DFT results

We ran r2SCAN + SOC on Ru2P (space group Pnma) (r2SCAN structure, axes b < a < c) and found that its ρλ along the a axis at constant λ is 19.6 ×10⁻¹⁶ Ω m², its ρ₀λ product along b (constant mean free path approximation) is 24.4 ×10⁻¹⁶ Ω m², its ρ₀λ product along c (constant mean free path approximation) is 24.8 ×10⁻¹⁶ Ω m² and its ρ·λ (constant-MFP model, with ρ taken as 3/Tr σ) is 22.7 ×10⁻¹⁶ Ω m².
We ran HSE06 ΔSCF on r2SCAN+rVV10 geometries on a surface Ga atom (bonded to 3 O, and to O of the adsorbate; 1.3 Å below the adsorbate-free surface's top heavy atom) beside reacted hexafluoroacetylacetone (enol) (split into C5HF6O2 (on Ga) and H (on O)) on amorphous InGaZnO4 with a surface OH density of 6.9 nm⁻² (adsorbate coverage of 0.86 per nm²) (remark: its lab check passed, but had no case like this; one small patch, and a learned potential made the glass; the surface is metastable, as it has a lower form; its calibration, in a metal, may not carry over; other products may be lower) and found that its Ga 2p3/2 BE (vs. E_vac of the adsorbate-free surface, one-point calibration to experiment) is 1122.79 eV.
We ran r2SCAN+rVV10 on polar orthorhombic (Pca21) ZrO2 with Ce on 9.38% of the cation sites (stress-free, one quasi-random Zr29Ce3O64 cell, uniform polarization reversal with the polar and spacer layers swapping roles) (remark: this method missed its lab check; real films switch at far lower fields) and found that its forward-switching intrinsic E_c, from the steepest gradient of the energy–polarization path is 7.7 MV/cm and its intrinsic switching field from the maximum slope of the energy path, backward is 7.2 MV/cm.
When the Σ5 (430)/(100)[001] asymmetric tilt grain boundary in fcc Ag is calculated with LAK + Landauer transport (remark: the same calculation in r2SCAN missed its lab check), the area-normalized resistance is 0.199 fΩ m², the mean electron reflection probability for incidence from the (430) grain is 17.2 %, the mean electron reflection probability for incidence from the (100) grain is 12.6 % and the ballistic Landauer conductance per unit area is 0.7481 ×10¹⁵ S/m².